First-principles data

Within DFT-r2SCAN, tetragonal CoMnScSi2 (P4/nmm) is found to have a bulk modulus B of 151 GPa.

hexagonal Mn3Ni2Th (P6/mmm) was studied in DFT-r2SCAN, where its bulk modulus B equals 102 GPa.